Calculated properties

We ran transition-state theory on r2SCAN+rVV10 with PBEsol's prefactor on a single Rh adatom on Rh(111) under 3% of biaxial compression (remark: not checked against measurements; the program warned about an electronic state; the slab's magnetism may be an artefact) and found that its hopping rate per path in the easiest direction at 25 °C is 1.2e+10 s⁻¹ and its hopping rate per path in the easiest direction at 100 °C is 3.4e+10 s⁻¹. We ran transition-state theory on PBEsol on a single Cu adatom on two layers of pseudomorphic Co on Cu(100) (remark: not checked against measurements; the added element's arrangement is assumed) and found that its hopping rate per path in the easiest direction at 25 °C is 9400 s⁻¹, its hopping rate per path in the easiest direction at 100 °C is 480000 s⁻¹, its hopping rate per path in the easiest direction at 250 °C is 4.3e+07 s⁻¹ and its hopping rate per path in the easiest direction at 400 °C is 5.2e+08 s⁻¹. We ran transition-state theory on RPBE with r2SCAN+rVV10's prefactor on a single Cr adatom on Ir(111) (remark: the same calculation in r2SCAN+rVV10 missed its lab check on barriers) and found that its hopping rate per path in the easiest direction at 25 °C is 1.8e+09 s⁻¹, its hopping rate per path in the easiest direction at 100 °C is 7.8e+09 s⁻¹, its hopping rate per path in the easiest direction at 250 °C is 4e+10 s⁻¹ and its hopping rate per path in the easiest direction at 400 °C is 1e+11 s⁻¹. When a single Ru atom adsorbed on W(110) at a biaxial strain of −1.5% is calculated with transition-state theory on r2SCAN+rVV10 (remark: not checked against measurements), the hopping rate per path in the easiest direction at 25 °C is 0.0016 s⁻¹, the hopping rate per path in the easiest direction at 100 °C is 1.7 s⁻¹, the hopping rate per path in the easiest direction at 250 °C is 4800 s⁻¹ and the hopping rate per path in the easiest direction at 400 °C is 400000 s⁻¹. When a single Mo adatom on the Ru(0001) surface whose outermost layer is one-quarter Ti is calculated with transition-state theory on r2SCAN+rVV10 (remark: not checked against measurements; the added element's arrangement is assumed), the hopping rate per path in the easiest direction at 25 °C is 3e-15 s⁻¹, the hopping rate per path in the easiest direction at 100 °C is 8.4e-10 s⁻¹, the hopping rate per path in the easiest direction at 250 °C is 0.0014 s⁻¹ and the hopping rate per path in the easiest direction at 400 °C is 3.8 s⁻¹. When Cr_1 on Mo(110) is calculated with transition-state theory on r2SCAN+rVV10 (remark: this method missed its lab check on barriers; functionals disagree on its spin), the hopping rate per path in the easiest direction at 25 °C is 1.7e+07 s⁻¹, the hopping rate per path in the easiest direction at 100 °C is 1.9e+08 s⁻¹, the hopping rate per path in the easiest direction at 250 °C is 2.9e+09 s⁻¹ and the hopping rate per path in the easiest direction at 400 °C is 1.3e+10 s⁻¹. When Zn_1 on Co(0001) is calculated with transition-state theory on RPBE (remark: the same calculation in r2SCAN+rVV10 missed its lab check on barriers; only a scale, as the barrier is under 3 kT), the hopping rate per path in the easiest direction at 25 °C is 2.1e+11 s⁻¹, the hopping rate per path in the easiest direction at 100 °C is 3e+11 s⁻¹, the hopping rate per path in the easiest direction at 250 °C is 4.6e+11 s⁻¹ and the hopping rate per path in the easiest direction at 400 °C is 5.8e+11 s⁻¹. We ran transition-state theory on rev-vdW-DF2 on a single Mg atom adsorbed on graphene (remark: the same calculation in r2SCAN+rVV10 missed its lab check on barriers; the prefactor is assumed, and may be tenfold off; only a scale, as the barrier is under 3 kT) and found that its hopping rate per path in the easiest direction at 25 °C is 5.7e+12 s⁻¹, its hopping rate per path in the easiest direction at 100 °C is 7.3e+12 s⁻¹, its hopping rate per path in the easiest direction at 250 °C is 1e+13 s⁻¹ and its hopping rate per path in the easiest direction at 400 °C is 1.4e+13 s⁻¹. When a single Ir atom adsorbed on Ta(110) at a biaxial strain of −3% is calculated with transition-state theory on RPBE with r2SCAN+rVV10's prefactor (remark: not checked against measurements), the hopping rate per path in the easiest direction at 25 °C is 0.83 s⁻¹, the hopping rate per path in the easiest direction at 100 °C is 230 s⁻¹, the hopping rate per path in the easiest direction at 250 °C is 150000 s⁻¹ and the hopping rate per path in the easiest direction at 400 °C is 5.2e+06 s⁻¹. We ran transition-state theory on rev-vdW-DF2 with r2SCAN+rVV10's prefactor on the Mo monomer on monolayer WS2 (remark: the same calculation in r2SCAN+rVV10 missed its lab check on barriers; assumes that the spin changes freely along the path; functionals disagree on its spin) and found that its hopping rate per path in the easiest direction at 25 °C is 870000 s⁻¹, its hopping rate per path in the easiest direction at 100 °C is 1.6e+07 s⁻¹, its hopping rate per path in the easiest direction at 250 °C is 4.7e+08 s⁻¹ and its hopping rate per path in the easiest direction at 400 °C is 3e+09 s⁻¹.